{"formula": "Al1 B1 Fe1(311) slab", "sg": "#51", "xc": "r2SCAN", "remark": "on (311), C next to Al and Fe, H to B and Fe", "r²SCAN co-adsorption energy of adjacent CH4 fragments [eV]": -0.16}
{"formula": "Cu2 S2 Se2 Sn1 Zn1", "sg": "#5", "xc": "HSE06", "calculated band gap [eV]": 0.89}
{"formula": "Sb16Se21S3", "sg": "P-1", "case": "gap: HSE06, wavelength: 589, thickness: 500", "xc": "an independent-particle absorption spectrum (r2SCAN+rVV10, shifted to HSE06's gap)", "calculated offset of the absorption edge above Eg [eV]": 0.13, "real refractive index (589 nm)": 5.14, "birefringence (λ = 589 nm)": 1.502}
{"formula": "Bi3 Li3 O10 Si2(110) slab", "sg": "#7", "xc": "r2SCAN", "surface formation energy [J m⁻²]": 0.68}
{"formula": "Sb1 Ta1 Ti1", "sg": "#139", "xc": "r2SCAN", "bulk modulus B0 [GPa]": 120}
{"formula": "TlAu31S16", "sg": "R-3m", "xc": "B3LYP", "total magnetic moment per atom [μB per atom]": 0.00}
{"formula": "Ga1 Ge3 Ti2(102) slab", "sg": "#38", "xc": "r2SCAN", "surface formation energy [J m⁻²]": 1.41}
{"formula": "Ga1 Hf3 N1", "sg": "#63", "xc": "PBEsol", "bulk modulus B0 [GPa]": 170}
{"formula": "In1 Ru2 V1(100) slab", "sg": "#225", "xc": "r2SCAN", "surface formation energy [J m⁻²]": 2.36}
{"formula": "Zr6Pd7Al16", "sg": "Fm-3m", "xc": "r2SCAN", "bulk modulus B0 [GPa]": 141}
{"formula": "Pt6Si5", "sg": "P21/m", "case": "(100) surface", "xc": "RPBE", "surface formation energy [J m⁻²]": 1.16}
{"formula": "O12 Pb4 Ti3 Zr1", "sg": "#107", "xc": "r2SCAN", "cell volume per atom [Å3/atom]": 13.4}
{"formula": "Ag2 K2 Sn1 Te4", "sg": "#42", "xc": "HSE06", "calculated band gap [eV]": 0.99}
{"formula": "K1 Sc1 Se2", "sg": "#166", "xc": "r2SCAN", "heat of formation [eV/atom]": -1.88}
{"formula": "Br1 F15 Mn24 O32 Si8", "sg": "#1", "xc": "r2SCAN+U", "cell volume per atom [Å3/atom]": 12.3}
{"formula": "Hf3ZrN", "sg": "Cm", "case": "dilute Cu solute", "xc": "r2SCAN", "solution energy of Cu [eV]": 1.33, "solution enthalpy ΔH_sol of Cu at the solid solubility limit [eV]": 1.91, "misfit volume of Cu [Å³]": -8.3, "solution enthalpy difference (at saturation minus from the element) [eV]": 0.57}
{"formula": "N1 O1 Ti6(10-10) slab", "sg": "#163", "xc": "r2SCAN", "work function φ [eV]": 3.17}
{"formula": "InRuO4", "sg": "P21/c", "xc": "r2SCAN", "heat of formation [eV/atom]": -1.37}
{"formula": "MnVOF5·4H2O", "sg": "#1", "xc": "HSE06+D3", "remark": "the magnetic order is undecided", "maximum magnetic moment on an individual atom [Bohr magnetons]": 3.27, "spontaneous magnetization [T]": 0.32, "min(E_non-FM) − EFM [meV per magnetic atom]": 0.0}
{"formula": "Na1 Se8 Zr4", "sg": "#166", "xc": "r2SCAN+rVV10", "total magnetic moment per atom [μB per atom]": 0.00}
{"formula": "Chevrel-phase Mo3Se4(3-1-21) slab", "xc": "r2SCAN", "surface formation energy [J m⁻²]": 0.40}
{"formula": "La3 Pb1 Te2", "sg": "#71", "xc": "r2SCAN", "cell volume per atom [Å3/atom]": 35.3}
{"formula": "Rh1 Ru6 Ta5", "sg": "#71", "case": "Au in dilute solid solution", "xc": "r2SCAN", "solution energy of Au [eV]": 0.05, "solution enthalpy ΔH_sol of Au at the solid solubility limit [eV]": 0.05, "misfit volume of Au [Å³]": 3.2}
{"formula": "Cu12 Dy2 Ga5", "sg": "#166", "xc": "r2SCAN", "ρ [g/cm³]": 8.87, "E_compound − E_competing phases [meV/atom]": 53, "D(EF) [per eV per atom]": 0.41}
{"formula": "Ag7 Cu1 La8 O16", "sg": "#2", "xc": "r2SCANh", "heat of formation [eV/atom]": -2.40}
{"formula": "La4 N3(001) slab", "sg": "#12", "xc": "r2SCAN+rVV10", "surface formation energy [J m⁻²]": 0.75}
{"formula": "In1 Mg1 Sc3", "sg": "#63", "xc": "r2SCAN", "heat of formation [eV/atom]": -0.29}
{"formula": "Bi1 O6 Ru2", "sg": "#162", "xc": "HSE06", "calculated band gap [eV]": 0.63}
{"formula": "Ni1 Rh1 Sn4(101) slab", "sg": "#123", "case": "spin polarisation off", "xc": "r2SCAN", "work function φ [eV]": 4.37}
{"formula": "Mn1 Pd2", "sg": "#62", "xc": "r2SCAN", "G [GPa]": 61, "elastic modulus [GPa]": 161}
{"formula": "Ru3 W1", "sg": "#194", "xc": "r2SCAN", "total magnetic moment per atom [μB per atom]": 0.00}
{"formula": "Co1 Ge2", "sg": "#64", "case": "P in dilute solid solution", "xc": "r2SCAN", "solution energy of P [eV]": -0.45, "solution enthalpy ΔH_sol of P at the solid solubility limit [eV]": 0.63, "misfit volume of P [Å³]": -3.1, "solution enthalpy difference (at saturation minus from the element) [eV]": 1.08}